CoCd (space group P-6m2), on the lattice of CoZn
functional: PBEsol
electronic density of states near the Fermi level (within about 0.2 eV): 1.164 states/eV per atom
⟨vF⟩: 2.493 10⁵ m/s
spin polarization near the Fermi level: -53.02 %
maximum atom-resolved spin moment: 1.064 μ_B

Sr2RhO2S2 (space group Imm2), +0.75% uniaxial strain along [001]
functional: PBE
electronic density of states near the Fermi level (within about 0.2 eV): 0.438 states/eV per atom
spin polarization near the Fermi level: -54.48 %
maximum atom-resolved spin moment: 0.386 μ_B
strain energy Es: 0.341 meV atom⁻¹
σ (uniaxial, tension positive): 0.914 GPa

Ta2NbRu3 (space group P4/mmm), -3% biaxial strain in the (001) plane
functional: PBE
electronic density of states near the Fermi level (within about 0.2 eV): 0.895 states/eV per atom
strain energy Es: 30.32 meV atom⁻¹
mean in-plane stress σ∥ (positive = tensile): -9.361 GPa

In6SbBi (space group P-6m2)
functional: PBE
remark: doubtful
electronic density of states near the Fermi level (within about 0.2 eV): 0.558 states/eV per atom